{"formula": "MgNb2O6", "sg": "C2/m", "xc": "HSE06", "mean distance from the Nb site to its 5 nearest neighbours [Å]": 1.950}
{"formula": "PbNb2O6", "sg": "C2/m", "xc": "PBEsol", "mean distance from the Nb site to its 5 nearest neighbours [Å]": 1.973}